DFT results

Within PBE0-D3(BJ)//ωB97X-D3(BJ), the Br-loss channel forming AsO2⁻ in DEA to gaseous AsO2Br (remark: not checked against measurements) is found to have a thermochemical threshold at 0 K of -1.26 eV.

titanium nitride (TiN) (#225) (uniaxial deformation normal to the (111) planes, Poisson effect suppressed) was studied in r2SCAN, where its small-strain constrained modulus equals 542 GPa.

F at an interstitial site in low-density amorphous InGaZnO4, ρ = 5.24 g cm⁻³ (defect charge -1, fluoride anion with Zn–F bonds of 1.96 Å and 2.07 Å) was studied in r2SCAN (remark: a learned potential made the glass), where its largest harmonic vibrational wavenumber with only the defect atoms free to move equals 371 cm⁻¹ and its Bader charge on that F atom equals -0.78 e.

Within RPA@PBEsol//r²SCAN+rVV10, H2O on the bare tantalum (110) surface (molecularly adsorbed at 0.81 per nm²) (remark: not checked against measurements; at best metastable, as a reacted form is lower in r2SCAN+rVV10) is found to have an adsorption energy, defined as E(adsorbate/surface) − E(surface) − E(free adsorbate) of -0.57 eV.

Within CCSD(T)//ωB97X-D3(BJ), the gas-phase ion-pair formation e⁻ + AlH3(OMe2) → AlH3⁻ + Me2O⁺ + e⁻ (remark: not checked against measurements) is found to have a thermochemical threshold at 0 K of 10.55 eV.

Within r²SCAN+rVV10 on rev-vdW-DF2 geometries, an ordered monolayer of the alkyne C6H10 (R-C≡CH → RCC* + ½ H2, R = butyl) on clean W(110) (remark: this kind of calculation missed its lab check) is found to have a packing density with the lowest energy per molecule among 3.54, 4.04 and 4.72 of 3.54 molecules/nm².

Within r²SCAN on r²SCAN+rVV10 geometries, an Al atom (in C9H23Al2O2; bonded to 2 O and C, and to O of the surface) of the adsorbed product of the step O-SiMe3* + [AlMe2(OiPr)]2 → O-Al2Me3(OiPr)2* + SiMe4 (earlier: SiMe3(NMe2) binds at O-H and loses NMe2 as HNMe2) on α-cristobalite SiO2(101) with 4.9 single silanols per nm² (coverage 0.61 per nm²) (remark: the product may have lower forms) is found to have a ground-state partial charge on Al from Bader analysis of 2.42 e, a final-state partial charge on Al from Bader analysis, including the charge of the core hole of 2.77 e and a Bader electrons gained by the adsorbate upon core-hole creation (overestimates the charge transfer) of 0.15.

an intermediate of the gas-phase ligand exchange Cu(Me-amd) + Al(CH3)3 → Cu(CH3) + Al(Me-amd)(CH3)2 (singlet, with both the old and the new bonds; Me-amd: N,N'-dimethylacetamidinate) was studied in ωB97X-D3(BJ), where its r(Cu–N) of the scissile bond equals 1.89 Å, its Cu-N Mayer bond order (bond broken by the reaction) equals 0.65, its r(Al–C) of the scissile bond equals 2.33 Å, its Al-C Mayer bond order (bond broken by the reaction) equals 0.41, its Cu-C bond distance (bond that forms during the reaction) equals 1.95 Å and its bond order (Mayer) of the Cu–C bond formed on going from reactants to products equals 0.77.

An O atom (bonded to 3 Ga; 2.76 Å from the defect) at an O vacancy holding one H (charge +1; as H on metal; the missing O was bonded to 4 Ga; nearest metals Ga at 1.8 Å, Ga at 2.1 Å, Ga at 2.2 Å, Ga at 2.3 Å and Ga at 3.4 Å) in a-Ga2O3 was studied in r2SCAN (remark: not checked against measurements; a learned potential made the glass; without the cell's charged background, about 0.2 eV higher per unit of positive charge; with the core hole its sign may differ), where its initial-state O 1s binding energy relative to the average for oxygen in the defect-free film equals 0.25 eV and its initial-state ΔBE(O 1s) vs. the same atom without the defect equals -0.06 eV.

Within PBEsol, the band of the bend of OH bonded to Si (the higher in wavenumber of 2 such; one mode per cell) on 4H-SiC(0001) passivated with one OH group per surface silicon (1.0 nm² supercell) (remark: an idealized termination) is found to have a wave number (harmonic) of 1059 cm⁻¹.

An O atom (bonded to 2 In, 1 Ga and 1 Zn; 3.28 Å from the defect) at interstitial H (charge -1; as H on metal; nearest metals Zn at 1.7 Å, In at 1.9 Å, Zn at 3.2 Å, Ga at 3.3 Å and Ga at 3.3 Å) in amorphous 1:1:2 indium-gallium-zinc oxide was studied in r2SCAN (remark: not checked against measurements; a learned potential made the glass; usually not the lowest form at this charge; without the cell's charged background, about 0.2 eV higher per unit of positive charge; with the core hole its sign may differ), where its initial-state O 1s binding energy relative to the average for oxygen in the defect-free film equals 0.25 eV and its initial-state ΔBE(O 1s) vs. the same atom without the defect equals -0.01 eV.

Within r2SCAN, an O atom (bonded to 3 In and 1 Zn; 2.91 Å from the defect) at an O vacancy (charge 0; the missing O was bonded to 1 In, 1 Ga and 2 Zn; nearest metals Ga at 1.7 Å, In at 1.9 Å, Zn at 2.4 Å, Zn at 2.9 Å and Zn at 2.9 Å) in amorphous 3:1:2 indium-gallium-zinc oxide (remark: such values missed their lab check; a learned potential made the glass; includes a lasting rearrangement of the glass) is found to have a C_Q(¹⁷O) of 2.52 MHz and an electric-field-gradient (EFG) asymmetry η of 0.51.